{"compound": "added In atom in a-Ta4N5", "system": "relaxed from the largest voids, mean over sites", "method": "RPBE on r2SCAN geometries", "remark": "the same calculation in r2SCAN missed its lab check; a learned potential made the glass; other atoms move most in some hops; an estimate, as the glass settled further at some sites; single hops understate the barrier to diffusion", "E_sol at the TS of the minimum-barrier hop (vs. bulk In) [eV]": 3.65}
{"compound": "an extra Na atom in amorphous TaN", "system": "relaxed from the largest voids, mean over sites", "method": "PBEsol on r2SCAN geometries", "remark": "the same calculation in r2SCAN missed its lab check; a learned potential made the glass; an estimate, as the glass settled further at some sites; single hops understate the barrier to diffusion", "E_sol at the TS of the minimum-barrier hop (vs. bulk Na) [eV]": 2.72}